Simulation summary

compound  symmetry  case  method  volume strain ε_V [%]
scandium aluminate  No. 161  P = 4 GPa  DFT (PBEsol)  -2.099
MoTi2N3  No. 139  P = 4 GPa  DFT (PBEsol)  -1.219
ZrAl2MgO6  No. 155  P = 6 GPa  DFT (PBE)  -2.970
ReMoS2Se2  No. 156  P = 4.5 GPa  PBE+D3(BJ)  -6.166